Computed values

Compound, System, Method, Remark, "log10 of the net rate per site in s⁻¹ at 150 °C, ignoring competing reactions", "log10 of the net rate per site in s⁻¹ at 250 °C, ignoring competing reactions", "log10 of the net rate per site in s⁻¹ at 350 °C, ignoring competing reactions"
a-SiO2 with an OH site density of 4.1 sites/nm², "reaction [C4H11O2Si]* + Ru(tmm)(CO)3 → [C4H11O2Si]Ru(tmm)(CO)2* + CO (Ru(tmm)(CO)3 = tricarbonyl(trimethylenemethane)ruthenium) at a full inhibitor layer of butyltrihydroxysilane (bound by Si(nBu)(OH)3 + H* → SiC4H11O2* + H2O; 2.8 per nm²), less one molecule per cell,, surface cell area 1.45 nm², p = 10 Pa", transition-state theory on rev-vdW-DF2//r2SCAN+rVV10, "not checked against measurements; from a constrained structure, not a true saddle; one patch of a glass that a learned potential made; the slab has a lower form; with estimated vibrations", -16.8, -13.9, -12.0